DFT results

1. BeAl2SiN4 in Pmn21, no spin: r2SCAN+rVV10 calculated density 3.27 g/cm³, atomisation energy per atom 5.96 eV/atom
2. RhMo7(P2O7)8 in P-1: r2SCAN+U calculated density 3.50 g/cm³, energy relative to the most stable decomposition products 7 meV/atom